PBE0-D3(BJ)/SMD//B3LYP-D4 run on aqueous oxidation of the Si-Si bond of SiH3-SiH3 (a cluster model of silicon) by H2O2 with H3O⁺, 3 extra waters included explicitly, relative to the preassociated etchant at 1 M, single-step oxidation path (remark: this method missed its lab check) finished: activation Gibbs energy ΔG‡ with respect to separated reactants, 2 Si–O bonds forming as Si–Si and O–O bonds break, with 2 H transfers, 25 °C = 122.8 kJ/mol
HSE06 on r2SCAN geometries run on glassy Ga₂O₃, Ga atom (neighbours O at 1.87, 1.88, 1.93, 1.94 and 2.11 Å; nearest metal Ga at 2.85 Å; 3.89 Å from the defect) at an O vacancy holding one H (charge 0; as H on metal; the missing O was bonded to 3 Ga; nearest metals Ga at 1.6 Å, Ga at 1.8 Å, Ga at 2.3 Å, Ga at 3.3 Å and Ga at 3.7 Å) (remark: not checked against measurements; a learned potential made the glass; this method's Ga and In couplings were 30 to 70% too small in two measured radicals; the isotropic part lacks core polarization; this form is never the stable one in HSE06) finished: ⁶⁹Ga isotropic hyperfine coupling constant = 47.7 MHz, ⁶⁹Ga hyperfine tensor principal component with the smallest absolute value = 45.9 MHz, ⁶⁹Ga hyperfine coupling Ayy (intermediate-magnitude principal value) = 46.1 MHz, principal ⁶⁹Ga HFCC (largest in magnitude) = 51.1 MHz
PBEsol run on Na-segregated Mo(001)/TiN(001) coincidence interface, area per solute 0.79 nm², supercell with 8:9 surface cells, rotation angle 45°, in-plane strains in TiN of -0.7% and -0.7% (remark: the same calculation in r2SCAN missed its lab check; an idealized interface, with no sites tried inside the TiN) finished: change in Griffith work of interfacial separation per solute atom (Rice-Wang, negative if embrittling), solute on the molybdenum fracture surface = -2.58 eV
HSE06 run on zinc-blende SiGe [F-43m], Hg on Si's site, an ordered alloy, charge -1, spin 1/2, about Cs symmetry, nucleus: Si with 4 Ge at 2.39 to 2.41 Å, 6.15 Å from the atom with the most spin, mean of 2 alike (remark: sensitive to the k-mesh) finished: net spin within the atom's Voronoi cell = 0.029 electrons, s-orbital spin population in the atom's PAW sphere = 0.002 electrons, PAW-sphere p spin population of the atom = 0.011 electrons, Nd↑ − Nd↓ in the atom's PAW sphere = 0.001 electrons
optB86b-vdW on r2SCAN geometries run on CoSi₂ [#225], Sb diffusion by exchange with a vacancy, substitutional on the Si site, paired with V_Si (remark: not checked against measurements) finished: vacancy–solute binding energy, positive for attraction = 0.36 eV
r2SCAN molecular dynamics run on initially bare Mo(100), then modified (added N: 2.5 per nm²), recoil ejection of N from the surface, kick along the outward normal to the N atom, which has 5 N-Mo bonds to the surface and is outermost, 0.79 nm² cell at 0 K, one trajectory after a recoil of 7.974 eV finished: potential energy change at 5.28 fs = 1.34 eV, potential energy change at 11.43 fs = 3.73 eV, potential energy change at 18.12 fs = 5.67 eV, potential energy change at 30 fs = 6.85 eV, potential energy change at 46.42 fs = 7.22 eV, potential energy change at 68.87 fs = 7.43 eV
r2SCAN run on amorphous In-Ga-Zn oxide (In:Ga:Zn = 2:1:3), O atom (bonded to 2 In and 2 Zn; 3.49 Å from the defect) at an O vacancy (charge 0; the missing O was bonded to 2 In, 1 Ga and 1 Zn; nearest metals In at 2.3 Å, In at 2.4 Å, Zn at 2.5 Å, Ga at 3.0 Å and Zn at 3.2 Å) (remark: such values missed their lab check; a learned potential made the glass) finished: ¹⁷O QCC (C_Q) = -2.63 MHz, EFG tensor asymmetry = 0.36
PBEsol run on isolated Ru adatom on clean m-WO₃(001), unreacted with the surface (remark: the same calculation in r2SCAN+rVV10 missed its lab check) finished: single-atom adsorption strength relative to the gas-phase atom (higher = more strongly bound) = 4.39 eV
r2SCAN run on zinc blende ZnO with Zr on 2.08% of the cation sites and compensating vacancies on 2.08% of the cation sites, stress-free, one quasi-random Zn46ZrO48 cell (remark: not checked against measurements) finished: total energy relative to the wurtzite structure = 24.2 meV per formula unit
PBEsol on HSE06 geometries run on α-GaN, Mg–Zn complex (Mg_Ga–Zn_Ga), charge -1, spin 1/2, about C1 symmetry, nucleus: Ga with 4 N at 1.92 to 1.96 Å, 3.64 Å from the atom with the most spin finished: ⁶⁹Ga nuclear quadrupole coupling eQV_zz/h = -8.04 MHz, net spin within the atom's Voronoi cell = -0.001 electrons
r2SCAN run on S at the Σ9 (114)[1-10] symmetric tilt grain boundary in fcc Rh, substituting for Rh, 0.82 solute atoms per nm² finished: smallest distance between an sulfur atom and any rhodium atom = 2.27 Å, S solute Bader net charge = -0.33 e, normal expansion relative to the clean grain boundary = 0.04 Å
binary-encounter-Bethe (BEB) theory on G0W0 levels//ωB97X-D3(BJ) run on gaseous NiI2, name: nickel diiodide (remark: not checked against measurements) finished: total electron impact ionisation cross-section at 12 eV = 1.36 Å², total electron impact ionisation cross-section at 15 eV = 3.89 Å², total electron impact ionisation cross-section at 20 eV = 7.17 Å², total electron impact ionisation cross-section at 30 eV = 11.0 Å², total electron impact ionisation cross-section at 50 eV = 13.4 Å², total electron impact ionisation cross-section at 70 eV = 13.5 Å²
HSE06-D3(BJ)//r2SCAN+rVV10 run on Cl-terminated rutile TiO₂(110) with terminal and bridging chlorine coverages of 2.6 and 2.6 nm⁻², respectively, etch step *TiCl2 + *O + HF(g) + H2O(g) → *TiCl2-F + *O-H + H2O(g), where F is shared with Ti (HF splitting its H-F bond over TiCl2 and O, with H2O as the proton's relay), 1.15 nm² cell, site where one titanium atom initially has bonds of 1.83, 1.84, 1.96 and 2.01 Å to oxygen and 2.47 and 2.50 Å to chlorine (remark: not checked against measurements; a barrierless path may exist; a higher saddle may lie on the way; includes the strain of a crowded layer; other bonds change too; sensitive to the slab's thickness; the barrier may be largely the molecule's release from another site; the product isn't quite the equation's; the saddle covers only a later part of the step; the saddle covers only part of the step) finished: Ea,rev (from the adsorbed products) = 0.30 eV
r2SCAN + transition-state theory run on interstitial H in amorphous In-Sn oxide (In:Sn = 9:1), 153-atom sample no. 6 (remark: a learned potential made the glass; the activation energy is too high, to judge by measurements on In-Ga-Zn oxides) finished: Ea from an Arrhenius fit of the defect diffusivity over 100–400 °C, charge state +1 = 1.32 eV, common logarithm of the pre-exponential diffusion constant D₀ in cm² s⁻¹, charge state +1, 100 to 400 °C = -1.8
transition-state theory on rev-vdW-DF2//r2SCAN+rVV10 run on GaAs(110) surface without adsorbates, reaction PH3(g) → PH2* + H* (dissociative adsorption; PH2 goes to the In atom and H to the As atom) at two bonded surface atoms (bare In and bare As), A = 1.35 nm² per surface cell (remark: r2SCAN+rVV10 missed its lab check on barriers) finished: decadic logarithm of the rate per available site in 1/s, from the gas phase over the barrier, at 1 Torr and 400 °C = -3.6, decadic logarithm of the rate per available site in 1/s, from the gas phase over the barrier, at 1 Torr and 550 °C = -2.4, decadic logarithm of the rate per available site in 1/s, from the gas phase over the barrier, at 1 Torr and 700 °C = -1.6
PBEsol ΔSCF on r2SCAN+rVV10 geometries run on AlN (101̄0) face with all top aluminum sites singly occupied by NH₂ and all top nitrogen sites singly occupied by hydrogen, C atom (in C2H8AlN2; bonded to 3 H and C) of the adsorbed product of the step N-AlEt2* + N2H4 → N-AlEt(NHNH2)* + C2H6 (earlier: AlEt3 monomer binds at N-H and loses Et as C2H6), at a coverage of 1.08/nm² (remark: its lab check passed, but had no case like this; the product may have lower forms) finished: C 1s core ionization energy (relative to the vacuum level of the surface with no adsorbate, calibrated using one experimental peak) = 288.89 eV
binary-encounter-Bethe (BEB) theory on G0W0 levels//ωB97X-D3(BJ) run on gaseous NbCl5(PMe3), name: pentachloro(trimethylphosphine)niobium (remark: not checked against measurements) finished: peak total electron-impact ionisation cross-section = 35.7 Å², electron kinetic energy at the ionisation cross-section peak (E_peak) = 68 eV
r2SCAN+rVV10 + transition-state theory with a kT/h prefactor run on a Si dangling bond (backed by three Si) near the interface of Al2O3 on Si(001), 0.5 Å into the Si from interface 2, the lower (001) face of Si against Al2O3, total charge 0, reaction: Si-H + HF → Si-F + H2 (remark: one path at one site in one model; not checked against measurements) finished: log10(kf/s⁻¹) with zero-point energy correction at 125 °C = -2.2, log10(kf/s⁻¹) with zero-point energy correction at 400 °C = 4.2, log10 of the ZPE-corrected reverse rate constant in s⁻¹ at 125 °C = -9.7, log10 of the ZPE-corrected reverse rate constant in s⁻¹ at 400 °C = -0.2
DD-r2SCAN run on HfZrO4 [Pc], Ti on Hf's site, net spin 1 μB at charge -1 and 2 μB at charge -2 finished: total mass-weighted distortion ΔQ (-1/-2) = 1.44 amu^½ Å, max. atomic displacement, -1/-2 = 0.16 Å
r2SCAN-D4//ωB97X-D3(BJ) run on ScBr₃·HN(CH₃)₂ adduct preceding gas-phase protolysis to Sc(N(CH₃)₂)Br₂ and HBr, calculated as a singlet (remark: not checked against measurements) finished: enthalpy at 298 K with respect to the infinitely separated reactants = -173.8 kJ/mol
r2SCAN+rVV10 run on amorphous Si₂N₂O terminated with 1.7 NH₂, 3.4 OH and 3.4 NH groups per nm², etch step (*O)SiF3 + HF(g) + HF(g) → *OH + HF(g) + SiF4(g) (HF breaking the last Si-O back bond, with a second HF as the proton's relay; once the site has reacted with 2 HF; the site also has a dative bond to *NH2), the Si atom with initial neighbours F 1.64 Å, F 1.64 Å, F 1.67 Å, N 1.75 Å, O 1.77 Å, cleaving its 1.77 Å bond, 1.18 nm² slab cell (remark: not checked against measurements; one patch of a glass that a learned potential made; one site of one small amorphous model; the reference surface relaxed to a lower form; the surface is metastable, as it has a lower form) finished: ΔEr for the most favorable site identified (isolated reactants → isolated products) = -0.41 eV
DD-PBE0 on HSE06 geometries run on beta-Si₃N₄ [#176], Ir interstitial, charge -2, spin 1/2, about C3h symmetry, nucleus: Si with 4 N at 1.71 to 1.74 Å, 3.98 Å from the atom with the most spin, mean of 6 alike (remark: this charge is never the stable one; the isotropic part lacks core polarization) finished: isotropic ²⁹Si hyperfine parameter A_iso = 1.08 MHz, ²⁹Si anisotropic hyperfine parameter b (with A∥ = a + 2b) = -0.34 MHz
DD-RSH-CAM run on ferroelectric LiTaO₃ [#161], substitutional Cu on the Ta site (remark: this method missed its lab check on levels) finished: 0–0 transition energy for electron capture starting from charge state -2 = 3.95 eV, structural relaxation energy after a defect of charge -2 captures an electron = 1.29 eV, average vibrational quantum for electron capture by a centre of charge -2 = 90 meV, lower limit on the Huang–Rhys factor for electron capture by a center of charge -2 = 14.3, configuration-coordinate crossing-point barrier for electron capture by the -2 charge state = 1.36 eV, peak emission energy Eem for electron capture at charge -2 (if radiative) = 2.66 eV
optB88-vdW//rev-vdW-DF2 run on dissociation of adsorbed SiH₃CH₃ into adsorbed SiH₂CH₃ and adsorbed H on the Si-terminated (011) surface of PtSi (b < a < c setting) precovered with 7.6 F per nm², in-plane cell area 1.58 nm² (remark: the same calculation in rev-vdW-DF2 missed its lab check on clean surfaces' barriers; the surface itself rearranges; the layer rearranges into a lower form than its reference; it may split as it lands; the layer has a lower arrangement that the search missed; the saddle has no imaginary mode on a rigid slab; counts from the reactant's rearranged layer; the top may be too high, as its layer is in a higher form than the reactant's; may include a further rebuilding of the surface) finished: forward barrier Ea,fwd, referenced to the adsorbed reactant = 0.74 eV
scalar-relativistic r2SCAN run on free pair of neutral lutetium and mercury atoms, μ < 0 if Hg is δ−, lowest-energy electronic solution found finished: μ(R = 1 Å) = -1.02 D, μ(R = 1.1 Å) = -1.49 D, μ(R = 1.2 Å) = -2.09 D, μ(R = 1.3 Å) = -2.71 D, μ(R = 1.4 Å) = -3.27 D, μ(R = 1.5 Å) = -3.74 D
HSE06 on r2SCAN geometries run on 0.781 at.% Pb-substituted Si (Fd-3m, impurity density 3.9×10²⁰ cm⁻³), periodically doped with neutral impurities, r2SCAN cell parameters from before doping, excluding SOC (remark: not checked against measurements) finished: conduction electron group velocity as a fraction of the undoped band's at the filling level for one electron per dopant atom, corrected for folding by the dopant superlattice = 1, spectral weight of the unfolded conduction band at the level corresponding to one electron per dopant = 98 %, fraction of conduction-band weight on lead at the level one electron per dopant would fill to = 1.2 %, contribution of the replaced host atom to the conduction band before doping, at the Fermi level for one electron per dopant = 0.8 %
r2SCAN with half a core hole run on amorphous phase of In-Ga-Zn-O with 2:1:2 cation stoichiometry, O atom (neighbours Ga at 1.95 Å (which has 4 O), Ga at 1.99 Å (4 O), Zn at 2.11 Å (5 O), In at 2.33 Å (5 O); 1.64 Å from the defect) at an O vacancy (charge +2; the missing O was bonded to 2 In, 1 Ga and 1 Zn; nearest metals Ga at 1.6 Å, Zn at 1.9 Å, In at 2.5 Å, In at 2.7 Å and In at 3.3 Å), broadened by 1 eV, energy scale aligned to the experimental peak of ZnO (remark: such values missed their lab check; a learned potential made the glass; includes a lasting rearrangement of the glass) finished: rising-edge energy at 0.25 Mb in the O K-edge absorption spectrum = 531.67 eV, O K-edge XAS intensity-weighted average energy (IWAE, 528–548 eV) = 538.75 eV, O K-edge XAS peak position (1st of 2 peaks) = 533.7 eV, O K-edge photoabsorption peak location (no. 2 of 2) = 545.3 eV
r2SCAN + one-dimensional multiphonon theory with HSE06 coupling run on alpha-Al2O3 [R-3c], Y on Al's site next to a vacancy of O, net spin 1 μB at charge +1 and 0 μB at charge 0 (remark: such values missed their lab check badly, and real capture can be far faster) finished: direct multiphonon hole capture cross-section at 300 K, charge state 0 = 1.4e-22 cm²
HSE06 on r2SCAN geometries run on AlSb [#216], Be substituting for Al at the Al core of a 30° Shockley partial, Burgers vector 1/6⟨112⟩, line along ⟨110⟩, glide plane (111), core structure: glide set, with its core atoms paired along the line, one defect per 17.5 Å of line (remark: not checked against measurements) finished: thermodynamically stable defect charge state at the core, midgap Fermi level = -1 e, lowest-formation-energy charge state in the bulk crystal, EF at midgap = -1 e
LAK with a full core hole on r2SCAN geometries run on amorphous Ga-Zn oxide (Ga:Zn = 1:1), O atom (neighbours Ga at 1.84 Å (which has 4 O), Zn at 2.01 Å (4 O), Zn at 2.04 Å (4 O), Ga at 2.22 Å (5 O)), defect-free, quenched sample 7, 1 eV broadening, energy scale calibrated to ZnO's measured peak (remark: such values missed their lab check; a learned potential made the glass) finished: rising-edge energy at 0.25 Mb in the O K-edge absorption spectrum = 532.18 eV, O K-edge XAS intensity-weighted average energy (IWAE, 528–548 eV) = 538.49 eV, O K-edge XAS peak position (1st of 2 peaks) = 534.7 eV, O K-edge photoabsorption peak location (no. 2 of 2) = 543.5 eV
transition-state theory with Eckart tunneling on ωB97M-V//ωB97X-D3(BJ) run on gas-phase oxidative addition Ir(acac)(cod) + N2H4 → Ir(acac)(NH2)2(cod), acac: acetylacetonate, cod: 1,5-cyclooctadiene (remark: this method missed its lab check on rates; spin-contaminated; may be far slower at low pressure) finished: log₁₀[k∞(100 °C)/(cm³ molec⁻¹ s⁻¹)] = -40.9, log₁₀[k∞(200 °C)/(cm³ molec⁻¹ s⁻¹)] = -35.4, log₁₀[k∞(300 °C)/(cm³ molec⁻¹ s⁻¹)] = -31.7, log₁₀[k∞(400 °C)/(cm³ molec⁻¹ s⁻¹)] = -29.1
r2SCAN with HSE06 band edges + a polaron self-interaction correction run on ordered Mg₀.₁₂₅Zn₀.₈₇₅Se [#216], substitutional Sc on the Zn site, chemically ordered alloy, 4b site, 4 Se neighbors, mean bond length 2.47 Å (remark: such peaks were too low in GaN; this method missed its lab check on levels) finished: luminescence band maximum for radiative capture of a hole by the defect with charge 0 = 2.02 eV